DFT results

DFT (r2SCAN) run on cubic Pr12Ni6Tl (Im-3), (321)-oriented surface, spin-restricted (remark: perhaps lowered by a distortion) finished: surface energy per unit area = 0.96 J/m2
HSEsol run on cubic MgZn3S4 (P-43m) finished: net spin moment = 0.00 Bohr magnetons per atom
r2SCAN+rVV10 run on InTeS (P21/c) finished: crystallographic density D_x = 5.50 g/cm3, signed distance to the hull of all other phases (positive above) = 58 meV/atom, cohesion energy = 3.24 eV atom⁻¹
AFQMC on cohesion (with the RPA's size correction) run on monoclinic SrAl2O4 (C2) finished: AFQMC atomization energy per atom = 6.17 eV atom⁻¹, fraction of the cohesive energy due to electron correlation = 28 %
r2SCAN+rVV10 run on LaBi5O9 (Cm) finished: formation energy = -1.69 eV atom⁻¹
DFT (r2SCAN) run on cubic La3GdO (Pm-3m), (100)-oriented surface finished: surface energy per unit area = 0.82 J/m2
DFT (r2SCAN) run on monoclinic AlPSe2S2 (C2), (10-1)-oriented surface finished: surface energy per unit area = 0.04 J/m2
DFT (r2SCAN) run on Mg2BN2Cl (C2/c) finished: net spin moment = 0.00 Bohr magnetons per atom
DFT (r2SCAN) run on rhombohedral AlSbO3 (R-3), (0001)-oriented surface finished: surface energy per unit area = 0.02 J/m2
hybrid DFT (HSE06) run on tetragonal BiCuOSe (P4/nmm) finished: theoretical band gap = 1.13 eV; vs measured: band gap = 0.8 eV (ZrCuSiAs type)
DFT (r2SCAN) run on hexagonal Ti5P3 (P6_3/mcm), (0001)-oriented surface finished: vacuum work function = 3.29 eV
HSE06 with spin-orbit coupling run on orthorhombic Cu3TaTe2Se2 (Cmm2) finished: HSE06 direct–fundamental gap difference including SOC = 0.62 eV, HSE06 band gap reduction due to spin-orbit coupling = 0.10 eV